rev-vdW-DF2//r2SCAN+rVV10 predicts that CF2 on Si0.5Ge0.5(100) where every dimer has OH on its Si atom and H on its Ge atom, these alternating sides along the row (coverage 0.82 per nm², intact) (remark: not checked against measurements; one random arrangement of the alloy; at best metastable, as a reacted form is lower in r2SCAN+rVV10) has an E_ads (negative for stable adsorption) of -0.62 eV.